DFT results

Formula; Symmetry; Theory; Cell volume per atom [Å³/atom]
ScCdInO4; R3m; MACE-MPA-0 (machine-learned potential); 14.2